Formula & Case & Method & Remark & Result \\
\hline
gas-phase dissociative electron attachment e⁻ + GeCl3(SMe) → GeCl3 + SMe⁻ & - & B2GP-PLYP-D3(BJ)//ωB97X-D3(BJ) & not checked against measurements & 0 K thermochemical limit for the reaction 1.35 eV \\
the intermediate in the aqueous oxidation of the Si-C bond of Si(OH)3-CH2SiH3 (a cluster model of SiC or SiCO) by HO2⁻ & 3 further explicit waters, etchant at 1 mol/L, multistep oxidation; at this point: adduct & B3LYP-D4/C-PCM & - & length of the Si–C bond to the leaving group 1.886 Å \\
dipolar dissociation (DD) channel e⁻ + PHCl → H⁻ + [PCl]⁺ + e⁻ (gas phase) & - & B2GP-PLYP-D3(BJ)//ωB97X-D3(BJ) & not checked against measurements & 0 K thermochemical limit for the reaction 11.60 eV \\
single Ca atom on free-standing monolayer 1H-WS$_{2}$ with a V_WS3 vacancy complex (one W and three neighbouring S, cut from the upper face) & where it lands from below & r2SCAN+rVV10 & - & Bader charge on the Ca atom 1.51 e; Hirshfeld atomic spin moment, Ca 0.00 μB; total spin moment of the cell 0 μB; shortest Ca–S distance d$_{min}$ 2.66 Å; shortest Ca–W distance d$_{min}$ 3.16 Å \\